| Crystal | Symmetry | Theory | Result |
|---|---|---|---|
| HfAg3RbS4 | P-43m, #215 | r²SCAN+rVV10 | electron density of states mass 0.34 m_e; effective density of conduction states at 300 K 5e+18 per cm³; distance to the next conduction band 1.38 eV; hole mass 0.93 m_e; hole density of states mass 2.3 m_e; effective density of valence states at 300 K 8.7e+19 per cm³ |
| Ba2FeNbO6 | P63/mmc | r²SCAN+U | electron density of states mass 1.6 m_e; effective density of conduction states at 300 K 4.9e+19 per cm³; distance to the next conduction band of its spin 0.00 eV; hole mass 9.1 m_e; hole density of states mass 7.8 m_e; effective density of valence states at 300 K 5.5e+20 per cm³ |
| V3P2O8 | P-1, #2 | r²SCAN+U | electron density of states mass 3.1 m_e; effective density of conduction states at 300 K 1.3e+20 per cm³; distance to the next conduction band of its spin 0.02 eV; hole density of states mass 24 m_e; effective density of valence states at 300 K 3e+21 per cm³; distance to the next valence band of its spin 0.00 eV |
| MoLaO4F | P21/c, #14 | r2SCAN | electron density of states mass 6.5 m_e; effective density of conduction states at 300 K 4.1e+20 per cm³; distance to the next conduction band 0.00 eV; hole mass 5.7 m_e; hole density of states mass 7.6 m_e; effective density of valence states at 300 K 5.3e+20 per cm³ |
| MnSbSe2Cl | C2/m, #12 | r²SCAN+rVV10 | electron density of states mass 0.48 m_e; effective density of conduction states at 300 K 8.3e+18 per cm³; distance to the next conduction band of its spin 0.18 eV; hole mass 2.4 m_e; hole density of states mass 3.0 m_e; effective density of valence states at 300 K 1.3e+20 per cm³ |
| MoO2(HPO4)·H2O | P21/m, #11 | r²SCAN+rVV10 | electron density of states mass 7.5 m_e; effective density of conduction states at 300 K 5.2e+20 per cm³; distance to the next conduction band 0.00 eV; hole mass 4.7 m_e; hole density of states mass 10 m_e; effective density of valence states at 300 K 8e+20 per cm³ |
| CuAgLa2O2Te2 | P-4m2, #115 | r2SCAN | electron density of states mass 4.3 m_e; effective density of conduction states at 300 K 2.3e+20 per cm³; distance to the next conduction band 0.04 eV; hole mass 0.55 m_e; hole density of states mass 1.7 m_e; effective density of valence states at 300 K 5.4e+19 per cm³ |
| InNaBr4 | P212121, #19 | r²SCAN+rVV10 | electron density of states mass 0.45 m_e; effective density of conduction states at 300 K 7.7e+18 per cm³; distance to the next conduction band 0.49 eV; hole mass 5.6 m_e; hole density of states mass 9.0 m_e; effective density of valence states at 300 K 6.8e+20 per cm³ |
| K2Se5 | C2/m, #12 | r²SCAN+rVV10 | electron density of states mass 1.1 m_e; effective density of conduction states at 300 K 2.9e+19 per cm³; distance to the next conduction band 0.64 eV; hole mass 0.45 m_e; hole density of states mass 0.54 m_e; effective density of valence states at 300 K 1e+19 per cm³ |
| ThCr2Si2-type TlCo2Se2 | I4/mmm | r2SCAN | electron density of states mass 2.1 m_e; effective density of conduction states at 300 K 7.8e+19 per cm³; distance to the next conduction band of its spin 0.10 eV; hole mass 1.3 m_e; hole density of states mass 2.0 m_e; effective density of valence states at 300 K 6.9e+19 per cm³ |
| LiLuIn2F6 | Fm-3m | r2SCAN | electron density of states mass 1.1 m_e; effective density of conduction states at 300 K 2.8e+19 per cm³; distance to the next conduction band 1.12 eV; hole mass 1.8 m_e; hole density of states mass 4.3 m_e; effective density of valence states at 300 K 2.2e+20 per cm³ |
| VCs2TeSe2 | C2/m, #12 | r²SCAN+rVV10 | electron density of states mass 3.0 m_e; effective density of conduction states at 300 K 1.3e+20 per cm³; distance to the next conduction band of its spin 0.04 eV; hole mass 7.5 m_e; hole density of states mass 7.8 m_e; effective density of valence states at 300 K 5.5e+20 per cm³ |